DFT results

In the lab, ZnO (P63mc) shows a thermal conductivity of 0.6 W/(cm K), or 60 W/(m K). According to Boltzmann equation in the hybrid HSE06, ZnO in F-43m (temperature: 300) has an orientationally averaged κph at T = 300 K from the BTE with HSE06 force constants of 59.64 W/m·K, a lowest directional lattice thermal conductivity at 300 K from the Boltzmann transport equation with HSE06 of 59.64 W/m·K, a lattice thermal conductivity anisotropy ratio κ_max/κ_min at 300 K (BTE, HSE06) of 1.00, a HSE06-BTE average phonon linewidth normalized by frequency at 300 K of 0.82 % and a coherence fraction κC/κL at 300 K (HSE06, BTE) of 0.66 %.
According to Boltzmann equation in the hybrid HSE06, Co₄Ga₂O₉ (cobalt gallium oxide) in P3̄c1 (temperature: 300) has an orientationally averaged κph at T = 300 K from the BTE with HSE06 force constants of 28.62 W/m·K, a HSE06 lattice thermal conductivity along the least conductive direction at 300 K of 27.8 W/m·K, a lattice thermal conductivity anisotropy ratio κ_max/κ_min at 300 K (BTE, HSE06) of 1.05, a HSE06-BTE average phonon linewidth normalized by frequency at 300 K of 0.63 % and a coherence fraction κC/κL at 300 K (HSE06, BTE) of 1.22 %.
At the Boltzmann equation in the hybrid HSE06 level, Si2TeS3 in C2 (temperature: 300) shows an orientationally averaged κph at T = 300 K from the BTE with HSE06 force constants of 7.80 W/m·K, a lowest directional lattice thermal conductivity at 300 K from the Boltzmann transport equation with HSE06 of 6.33 W/m·K, a lattice thermal conductivity anisotropy ratio κ_max/κ_min at 300 K (BTE, HSE06) of 1.54, a HSE06-BTE average phonon linewidth normalized by frequency at 300 K of 0.73 % and a coherence fraction κC/κL at 300 K (HSE06, BTE) of 0.60 %.
According to Boltzmann equation in the hybrid HSE06, vaterite LuBO₃ in C2/c (temperature: 300) has an orientationally averaged κph at T = 300 K from the BTE with HSE06 force constants of 4.35 W/m·K, a lowest directional lattice thermal conductivity at 300 K from the Boltzmann transport equation with HSE06 of 3.74 W/m·K, a lattice thermal conductivity anisotropy ratio κ_max/κ_min at 300 K (BTE, HSE06) of 1.42, a HSE06-BTE average phonon linewidth normalized by frequency at 300 K of 2.61 % and a coherence fraction κC/κL at 300 K (HSE06, BTE) of 10.57 %.
At the Boltzmann equation in the hybrid HSE06 level, LiBeP in P63mc (temperature: 300, grain: 20) shows an orientationally averaged κph at T = 300 K from the BTE with HSE06 force constants of 13.26 W/m·K, a lowest directional lattice thermal conductivity at 300 K from the Boltzmann transport equation with HSE06 of 13.25 W/m·K, a lattice thermal conductivity anisotropy ratio κ_max/κ_min at 300 K (BTE, HSE06) of 1.00, a HSE06-BTE average phonon linewidth normalized by frequency at 300 K of 1.35 %, a coherence fraction κC/κL at 300 K (HSE06, BTE) of 2.07 % and a directionally averaged HSE06 κL at 300 K with 20 nm grains of 6.5 W/m·K.
At the Boltzmann equation in the hybrid HSE06 level, LiBe₂BO₄ in I4̄2m (temperature: 300) shows an orientationally averaged κph at T = 300 K from the BTE with HSE06 force constants of 88.69 W/m·K, a lowest directional lattice thermal conductivity at 300 K from the Boltzmann transport equation with HSE06 of 87.00 W/m·K, a lattice thermal conductivity anisotropy ratio κ_max/κ_min at 300 K (BTE, HSE06) of 1.06, a HSE06-BTE average phonon linewidth normalized by frequency at 300 K of 0.30 % and a coherence fraction κC/κL at 300 K (HSE06, BTE) of 0.34 %.
At the Boltzmann equation in the hybrid HSE06 level, spinel ZnCo₂O₄ (temperature: 300) shows an orientationally averaged κph at T = 300 K from the BTE with HSE06 force constants of 64.51 W/m·K, a HSE06 lattice thermal conductivity along the least conductive direction at 300 K of 64.5 W/m·K, a lattice thermal conductivity anisotropy ratio κ_max/κ_min at 300 K (BTE, HSE06) of 1.00, a HSE06-BTE average phonon linewidth normalized by frequency at 300 K of 0.31 % and a coherence fraction κC/κL at 300 K (HSE06, BTE) of 1.08 %.
At the Boltzmann equation in the hybrid HSE06 level, BC2N in R3m (temperature: 300, grain: 20) shows an orientationally averaged κph at T = 300 K from the BTE with HSE06 force constants of 1168.60 W/m·K, a lowest directional lattice thermal conductivity at 300 K from the Boltzmann transport equation with HSE06 of 1037.01 W/m·K, a lattice thermal conductivity anisotropy ratio κ_max/κ_min at 300 K (BTE, HSE06) of 1.19, a HSE06-BTE average phonon linewidth normalized by frequency at 300 K of 0.03 %, a coherence fraction κC/κL at 300 K (HSE06, BTE) of 0.02 % and a directionally averaged HSE06 κL at 300 K with 20 nm grains of 63.4 W/m·K.
According to Boltzmann equation in the hybrid HSE06, La2Ti2O7 in P21 (temperature: 300) has an orientationally averaged κph at T = 300 K from the BTE with HSE06 force constants of 1.78 W/m·K, a lowest directional lattice thermal conductivity at 300 K from the Boltzmann transport equation with HSE06 of 1.05 W/m·K, a lattice thermal conductivity anisotropy ratio κ_max/κ_min at 300 K (BTE, HSE06) of 2.18, a mode-averaged phonon linewidth normalized by frequency at 300 K with the HSE06 hybrid functional of 3.6 % and a HSE06 coherence fraction κC/(κP + κC) at 300 K of 48 %.
At the Boltzmann equation in the hybrid HSE06 level, Co₃ScO₆ (cobalt scandium oxide) in C2/m (temperature: 300) shows an orientationally averaged κph at T = 300 K from the BTE with HSE06 force constants of 31.84 W/m·K, a HSE06 lattice thermal conductivity along the least conductive direction at 300 K of 16.5 W/m·K, a κL,max/κL,min (HSE06, 300 K) of 2.6, a mode-averaged phonon linewidth normalized by frequency at 300 K with the HSE06 hybrid functional of 0.6 % and a coherence fraction κC/κL at 300 K (HSE06, BTE) of 0.83 %.
At the Boltzmann equation in the hybrid HSE06 level, NaAgZn₄Sc₂O₈ in R3̄m (temperature: 300) shows an orientationally averaged κph at T = 300 K from the BTE with HSE06 force constants of 13.15 W/m·K, a lowest directional lattice thermal conductivity at 300 K from the Boltzmann transport equation with HSE06 of 5.23 W/m·K, a lattice thermal conductivity anisotropy ratio κ_max/κ_min at 300 K (BTE, HSE06) of 3.28, a HSE06-BTE average phonon linewidth normalized by frequency at 300 K of 1.53 % and a coherence fraction κC/κL at 300 K (HSE06, BTE) of 2.09 %.
According to Boltzmann equation in the hybrid HSE06, ordered Hg₀.₅Cd₀.₅Te in I4̄2d (temperature: 300) has an orientationally averaged κph at T = 300 K from the BTE with HSE06 force constants of 1.31 W/m·K, a lowest directional lattice thermal conductivity at 300 K from the Boltzmann transport equation with HSE06 of 1.29 W/m·K, a lattice thermal conductivity anisotropy ratio κ_max/κ_min at 300 K (BTE, HSE06) of 1.06, a HSE06-BTE average phonon linewidth normalized by frequency at 300 K of 5.16 % and a coherence fraction κC/κL at 300 K (HSE06, BTE) of 6.92 %.
At the Boltzmann equation in the hybrid HSE06 level, GaO (gallium oxide) in Imm2 (temperature: 300) shows an orientationally averaged κph at T = 300 K from the BTE with HSE06 force constants of 36.66 W/m·K, a lowest directional lattice thermal conductivity at 300 K from the Boltzmann transport equation with HSE06 of 26.36 W/m·K, a lattice thermal conductivity anisotropy ratio κ_max/κ_min at 300 K (BTE, HSE06) of 1.83, a HSE06-BTE average phonon linewidth normalized by frequency at 300 K of 0.68 % and a coherence fraction κC/κL at 300 K (HSE06, BTE) of 0.19 %.
According to Boltzmann equation in the hybrid HSE06, LaNiBi in F-43m (temperature: 300) has an orientationally averaged κph at T = 300 K from the BTE with HSE06 force constants of 4.56 W/m·K, a lowest directional lattice thermal conductivity at 300 K from the Boltzmann transport equation with HSE06 of 4.56 W/m·K, a lattice thermal conductivity anisotropy ratio κ_max/κ_min at 300 K (BTE, HSE06) of 1.00, a mode-averaged phonon linewidth normalized by frequency at 300 K with the HSE06 hybrid functional of 1.3 % and a coherence fraction κC/κL at 300 K (HSE06, BTE) of 1.94 %.
At the Boltzmann equation in the hybrid HSE06 level, Ca2LaTaO6 in P21 (temperature: 300) shows an orientationally averaged κph at T = 300 K from the BTE with HSE06 force constants of 1.91 W/m·K, a lowest directional lattice thermal conductivity at 300 K from the Boltzmann transport equation with HSE06 of 1.82 W/m·K, a lattice thermal conductivity anisotropy ratio κ_max/κ_min at 300 K (BTE, HSE06) of 1.11, a HSE06-BTE average phonon linewidth normalized by frequency at 300 K of 4.22 % and a coherence fraction κC/κL at 300 K (HSE06, BTE) of 29.00 %.
According to Boltzmann equation in the hybrid HSE06, SrCu2O2 in I41/amd (temperature: 300) has an orientationally averaged κph at T = 300 K from the BTE with HSE06 force constants of 2.38 W/m·K, a lowest directional lattice thermal conductivity at 300 K from the Boltzmann transport equation with HSE06 of 2.30 W/m·K, a lattice thermal conductivity anisotropy ratio κ_max/κ_min at 300 K (BTE, HSE06) of 1.11, a mode-averaged phonon linewidth normalized by frequency at 300 K with the HSE06 hybrid functional of 6.9 % and a HSE06 coherence fraction κC/(κP + κC) at 300 K of 15 %.